First-principles data

We ran harmonic transition-state theory on RPBE//rev-vdW-DF2 on the bond-breaking step that turns adsorbed CH3CHCHC into adsorbed CH3CCHC plus hydrogen adatom on Co/Si-terminated CoSi(100) and found that its log10 kf(200 °C) in s⁻¹ is 5.7, its log10 kf(300 °C) in s⁻¹ is 7.0, its log10 kf(400 °C) in s⁻¹ is 7.9 and its lg(k_rev/s⁻¹) at 300 °C, site-normalised, unit coverages is 8.1.

We ran ωB97M-V/SMD//B3LYP-D4 on OH⁻ attack on a GeH2(OH)-TeGeH3 cluster representing GeTe with Ge–Te bond rupture in aqueous medium (direct reaction in 1 M etchant without forming an adduct, 3 extra explicit solvent waters) (remark: this method missed its lab check; the change with temperature is unreliable) and found that its largest free energy barrier at 80 °C measured from the reactants or any preceding minimum is 58.4 kJ mol⁻¹ and its log10(k_Eyring/s⁻¹) per bond at 80 °C with 1 mol/L etchant is 4.2.